r2SCAN meta-GGA predicts that B at the Mo(110)/β-Si₃N₄(0001) coincidence interface (most favorable segregation site, 1 solute per 1.05 nm², supercell with 15:2 surface cells, rotation angle 19.5°, in-plane strains in Si₃N₄ of 3.6% and 1.5%) (remark: an idealized interface, with no sites tried inside the Si3N4) has a shortest B-N distance from the solute of 1.42 Å, a Bader charge of solute B of 0.29 e and a V_Voronoi of the B solute of 10.4 Å^3.